Simulation summary

formula  space group  system  method  remark  magnetic moment per atom [Bohr magnetons per atom]  experiment
monoclinic Fe₂Hf₃Si₄ (010)  C2/m  7.8 Å film  HSEsol  -  0.52  -
Cd4MnS4Se  I-4  (100) surface, 18.3 Å film  DFT (PBEsol)  -  0.50  -
tetragonal MnPtCu₂ (100)  I4/mmm  5.5 Å film  HSE06 hybrid DFT  -  1.22  -
rhombohedral NbV₃Te₈  R3̄m  freestanding sheet, 2 layers  DFT-LDA  -  0.32  -
NiCu3  P-6m2  (11-20) surface, 7.5 Å film  DFT-LDA  -  0.08  -
tetragonal FeCoNi (110)  P4/mmm  5.2 Å film  optPBE-vdW  -  1.76  -
MnPt₂Al  -  film, in (110) orientation,, about 12 Å thick, with Ga for the outermost Al  HSE06 hybrid DFT  -  1.14  -
hexagonal MnCoGe  P6₃/mmc  -  PBEsol+SOC  -  0.95  saturation moment per atom 0.92 μB (Ni2In type)
hexagonal NbMnAs (101̄0)  P6̄2m  5.6 Å film  DFT (PBEsol)  not the ground state  0.80  -
hexagonal MoRu₂Co (112̄0)  P6̄m2  4.0 Å film  HSE06 hybrid DFT  -  0.65  -
cubic Mn₂Rh₆B  Fm3̄m  -  r2SCAN meta-GGA  -  0.93  -
FrCrSe₂  -  film, in (112̄0) orientation,, about 8 Å thick (on the ordered crystal's own axes), with Cs for the outermost Fr  MGGAC  -  0.75  -
monoclinic VSnS₄  P2/c  -  DFT-LDA  -  0.15  -
TiTaO4  P2/c  (001) surface, 5.0 Å film  HSE06 hybrid DFT  -  0.17  -
L12 Pu₃Ga (111)  -  7.7 Å film  EV93  not the ground state  4.44  -
tetragonal CaLaCo₄As₄ (101)  P4/mmm  14.8 Å film  DFT-LDA  -  0.16  -
FeCo₅  -  film, in (010) orientation,, about 10 Å thick, with Pt for the outermost Co  vdW-DF2  -  1.34  -
TiPdNiAu  -  film, in (100) orientation,, about 8 Å thick, with Ag for the outermost Au  DFT (PBEsol)  -  0.08  -
Co2In3AgCu4  Amm2  -  DFT (PBEsol)  -  0.30  -
MnCoTe2  P-4m2  -  rVV10+SOC  doubtful  0.55  -
tetragonal Co₄Zn (110)  I4/m  7.8 Å film  r2SCAN meta-GGA  -  1.47  -
Ru2CoNi3  P3m1  -  TM  -  0.54  -
tetragonal FeRu₃Ga₄  P4/mmm  -  BEEF-vdW  -  0.28  -
triclinic ZnVO₃ (001)  P1̄  19.9 Å film  vdW-DF-C09  -  0.20  -
RuRh₃  -  film, in (100) orientation,, about 8 Å thick, with Co for the outermost Ru  AM05  -  0.33  -
orthorhombic Mg₅MnPt₆ (001)  Immm  12.4 Å film  HSE06 hybrid DFT  -  0.42  -
Nb2RuCo3  P63/mmc  (10-10) surface, 12.4 Å film  HSE06 hybrid DFT  -  1.03  -
monoclinic BaMnAs₂O₈  C2/m  -  r2SCAN meta-GGA  not the ground state  0.25  -
tetragonal Mn₃B₂ (101)  P4/mbm  5.1 Å film  AM05  -  0.82  -
monoclinic Li₂NiO₃ (010)  C2/m  12.6 Å film  r2SCAN meta-GGA  -  0.22  -
RhCo2Ni  P4mm  -  r2SCAN meta-GGA  -  1.37  -
tetragonal CsCuF₃  P4/mbm  -  r²SCAN+D3(BJ)  -  0.20  -